First-principles data

When Pd₁₂Pt₃Fe (P4/mmm, No. 123) is calculated with EV93, the density of states within about 0.4 eV of the Fermi level is 1.350 states/eV per atom, the spin polarisation near the Fermi level is -13.30 % and the largest spin moment on one atom is 3.335 μB.
When HfSiC2 (R3m) (+0.75% uniaxial strain along [0001]) is calculated with HSE06, the computed smallest direct gap is 1.654 eV and the median energy of the optical transitions is 5.488 eV.
We ran r2SCAN on Ti4AlCN2 (P-6m2) and found that its lattice constant a is 2.995 Å, its lattice constant c is 11.93 Å, its density is 4.632 g/cm³ and its mean distance to the nearest neighbour is 2.199 Å.
We ran PBEsol on PtFeBaO₆ (P-31c, No. 163) (spins alternating (0001) planes) (remark: doubtful) and found that its density of states within about 0.4 eV of the Fermi level is 0.521 states/eV per atom and its energy relative to the ferromagnetic start is 16.25 meV per Fe atom.